Simulation summary

r2SCAN run on PbMg7Cd24Te32 (Fmm2), (100) surface finished: surface formation energy = 0.27 J/m^2
r2SCAN run on Hf2Ni6Pt (C2/m), (110) surface, no spin finished: surface formation energy = 2.33 J/m^2
HSE06 run on Al2Te4O11 (#14) finished: calculated smallest direct band-gap energy Eg,dir = 4.17 eV, calculated Eg (with SOC) = 4.01 eV, ρ = 5.02 g/cc, energy relative to competing phases = 0 meV atom⁻¹
r2SCAN run on VNi4Ge (#12) finished: bulk modulus K = 219 GPa
r2SCAN run on ordered W0.875Mo0.125 (#229), C_i defect finished: interstitial carbon binding energy = -1.98 eV, volume change on inserting one C atom = 8.9 Å3, difference in total cell magnetic moment (with minus without one interstitial C atom) = 0.00 Bohr magnetons
HSEsol run on β-GeTe finished: calculated smallest direct band-gap energy Eg,dir = 0.33 eV, ρ = 6.49 g/cc, energy relative to competing phases = 30 meV atom⁻¹; vs observed: density 6.14 g/cm³ (halite)
derived from HSE06, and from the study of a defect (r2SCAN, against HSE06's band edges) run on Ag2Al2Se3S (#5), Be_Al defect finished: depth of the dopant acceptor level from the nearest band edge = 0.24 eV
r2SCAN+U+rVV10 run on MnTaOF5·4H2O (#4) finished: bulk modulus K = 20 GPa
r2SCAN run on o-Zr3N4, ISPIN = 1 finished: ρ = 6.62 g/cc, atomization energy per atom = 6.90 eV atom⁻¹; vs observed: Zr3N4 (phase not stated): density 5.9 g/cm³
r2SCAN+rVV10, against HSE06's band edges run on AuO (C2/m), interstitial H finished: depth ΔE of the deepest defect level from the closer of Ec and Ev = 0.14 eV, donor ionization energy = 0.59 eV, E_f(H_i⁺, EF = E_VBM) = 0.71 eV
r2SCAN+rVV10 run on BaGa2I6 (#146) finished: shear modulus = 4 GPa, Young's modulus (Y) = 11 GPa
r2SCAN run on Cu7Au3 (#12), (3 1 0) surface plane finished: electron work function = 4.73 eV
r2SCAN run on Heusler ScCu2In (#225) finished: formation energy from the elements = -0.36 eV atom⁻¹
r2SCAN run on Dy2PdGe (#11), (1 0 0) surface plane finished: surface formation energy = 0.97 J/m^2
HSE06 run on RbSr2Nb3O10 (P4/mmm) finished: calculated VBM–CBM gap = 2.91 eV
r2SCAN run on Zr4MnCu (#97) finished: surface energy weighted by Wulff facet area fractions = 1.69 J/m^2, flatness of the equilibrium crystal habit = 1, degree of elongation of the equilibrium particle shape = 1.044, degree of sphericity of the equilibrium crystal habit = 0.97, E_f of a 5 nm nanoparticle = 0.204 eV atom⁻¹
HSE06 run on CaSnO3 (Pnma) finished: min[E_CB2(k) − E_CB1(k)] for k near the CBM (HSE06, up to 5 eV) = 2.62 eV
a hydrogen-like model (on r2SCAN's band mass) run on wurtzite GaN, Ca_i defect (remark: a hydrogen-like estimate) finished: DD-RSH-CAM donor ionization energy = 0.03 eV, depth of the deepest CTL from the closest band edge (DD-RSH-CAM functional) = 0.11 eV
r2SCAN+rVV10 run on RbAlSi3O8 (P-1) finished: ρ = 2.92 g/cc, energy relative to competing phases = -11 meV atom⁻¹, atomization energy per atom = 6.30 eV atom⁻¹; vs observed: RbAlSi3O8 (Rb-feldspar, C2/m): density 2.93 g/cm³ (from X-ray cell)
r2SCAN run on BaLa2O4 (Fd-3m) finished: formation energy from the elements = -3.41 eV atom⁻¹
r2SCAN run on Ti2Ta3Mo4 (#139), (1 0 5) surface plane finished: electron work function = 4.12 eV
r2SCAN run on Ca2Ga2O5 (#46) finished: shear modulus = 68.8 GPa, Young's modulus (Y) = 178 GPa
r2SCAN run on Ba2Cu2O3 (#12), (2 0 1) surface plane finished: surface formation energy = 0.61 J/m^2
r2SCAN run on Mg3Pt2Ga (#227) finished: net magnetization = 0.00 μB per atom
HSE06 run on Tl2CdGeTe4 (#121) finished: calculated smallest direct band-gap energy Eg,dir = 0.76 eV, calculated Eg (with SOC) = 0.59 eV
RPBE run on MnPt4 (I4/m), (121) surface finished: E_ads(H) from RPBE = -0.40 eV, E_ads(S) from RPBE = -1.315 eV, RPBE adsorption energy difference E_ads(H) − E_ads(S) = 0.91 eV
r2SCAN run on NaTlBaO3 (#15) finished: formation energy from the elements = -1.73 eV atom⁻¹
r2SCAN run on CaSnSe2 (#123), (1 1 4) surface plane (remark: perhaps lowered by a distortion) finished: surface formation energy = 0.39 J/m^2
r2SCAN run on Ra3Co2O7 (#13) finished: maximum local magnetic moment = 2.08 Bohr magnetons, Js = 0.00 T, ferromagnetic stabilization energy relative to the lowest competing magnetic order = -5 meV per magnetic atom
r2SCAN+rVV10 run on Hg2In2S (#166) finished: calculated VBM–CBM gap = 0.00 eV
r2SCAN run on MnZn8 (I4/mmm) finished: maximum local magnetic moment = 3.65 Bohr magnetons, Js = 0.00 T, magnitude of the spin polarization at the Fermi level = 0.00 %, ferromagnetic stabilization energy relative to the lowest competing magnetic order = -16 meV per magnetic atom
HSE06 run on SbAs3Te6 (#8) finished: calculated VBM–CBM gap = 0.70 eV